Crystal  Space group  Case  Theory  Remark  Result
CdI2-type hafnium(IV) telluride  -  -  r2SCAN+D3(BJ)  -  density of states within about 0.2 eV of the Fermi energy 0.161 states/eV per atom; Fermi-surface average of vF 3.653 10⁵ m/s
ZnZr₂N  Cmcm  -  r²SCAN  -  elastic Debye temperature θD 487.4 K
scandium dioxide (ScO₂)  C2/m  -  HSE  -  volume per atom 10 A^3/atom
Al₂MnGe  Cmcm  ferromagnetic (100) planes stacked antiferromagnetically  GGA-PBEsol  -  volume per atom 14 A^3/atom
AuYOS  Cmme  +2% (001) biaxial strain, out-of-plane dimension fixed  HSE  -  computed minimum direct band gap 1.342 eV; strain energy per atom 8.861 meV atom⁻¹; direction-averaged in-plane stress σip (positive for tension) 4.018 GPa
Co₈Fe  I4/mmm  uniaxial strain ε = -1% along [110]  SevenNet-l3i5 (machine-learned potential)  -  volume per atom 11 A^3/atom
Pd2AuIn  P4/mmm  -  PBEsol+DMFT  -  computed electronic band gap 0.0 eV
RuTlKF₆  F-43m  -  r²SCAN  -  net magnetization 0.2 Bohr magnetons per atom
elemental chlorine (Cl)  Cmce  uniaxial strain ε = +2.25% along [100]  GW (G₀W₀@HSE06)  doubtful: the step to a band edge, which was taken from another method's bands, may not hold here  computed minimum direct band gap 6.892 eV
Nb5Pb  Cmmm  +2.4% shear strain between [001] and [100]  PET-MAD-S 1.6 (machine-learned potential)  -  strain energy per atom 1.661 meV atom⁻¹; shear stress component 1.223 GPa
PtCo₄Ti  F-43m  -  r²SCAN  doubtful  c44 83.60 GPa; maximum spin magnetic moment on a single atom 1.887 Bohr magnetons; Poisson's ratio νH in the Hill approximation 0.330; vL (polycrystal) 5.411 km s⁻¹; aggregate shear-wave velocity VS 2.724 km s⁻¹; elastic Debye temperature θD 393.6 K
LaYNa₂O₄  P2/m  -  optB88-vdW  -  mh* (harmonic average over directions) 1.323 m0
CuFe5Se8  F-43m  -  AM05  doubtful  density of states within about 0.4 eV of the Fermi energy 0.755 states/eV per atom; electron spin polarization in an energy window around EF -31.04 %; maximum spin magnetic moment on a single atom 0.985 Bohr magnetons
HfO₃  Cmcm  (010) plane strained biaxially by +0.5%  rev-vdW-DF2  -  computed minimum direct band gap 3.085 eV
CuRb₅As₂  R-3m  -  GGA-PBEsol  -  mh* (harmonic average over directions) 1.116 m0
IrFe₅  P4/mmm  -  PBEsol+DMFT  -  largest paramagnetic-state d-shell local moment at long times 1.891 Bohr magnetons; largest instantaneous d-shell moment m_inst 2.401 Bohr magnetons
NbSn2S3Se3  R3  at 4 GPa  PBEsol+DMFT  -  largest paramagnetic-state d-shell local moment at long times 0.133 Bohr magnetons; largest instantaneous d-shell moment m_inst 1.675 Bohr magnetons; QP mass enhancement 1.073
GaFe₂C  P6₃/mmc  -  GGA-PBEsol  not the ground state; without LO-TO splitting  highest phonon wavenumber at q = 0 (without LO–TO splitting) 659 1/cm
Al₂Ru₂Pr₂C  C2/m  -  GGA-PBEsol  -  volume per atom 18 A^3/atom
Mo₂TiWS₈  Imm2  +2.4% strain along the [001] axis, no transverse cell relaxation  r2SCAN+D3(BJ)  -  avg. NN distance rNN 2.405 Å; distance from molybdenum to the closest atom in its first coordination shell 2.409 Å; maximum first-shell bond length around molybdenum 2.435 Å
Nb₃TaNa₄N₈  P-4  -  SevenNet-l3i5 (machine-learned potential)  -  arithmetic mean of the Voigt and Reuss shear moduli 30.63 GPa; E_Hill 80.00 GPa; c11 107.3 GPa; c12 44.46 GPa; c13 55.81 GPa; c33 91.72 GPa
ordered Hf₁.₅Ti₀.₅O  C2/m  -  SevenNet-0 (machine-learned potential)  -  volume per atom 15 A^3/atom
ZrMoS2Te2  P-6m2  -  optPBE-vdW  -  density of states within about 0.2 eV of the Fermi energy 0.646 states/eV per atom
rutile molybdenum(IV) oxide  P4₂/mnm  (110) plane strained biaxially by +1.5%  AM05  -  density of states within about 0.2 eV of the Fermi energy 0.425 states/eV per atom; electron spin polarization in an energy window around EF 39.01 %; maximum spin magnetic moment on a single atom 1.788 Bohr magnetons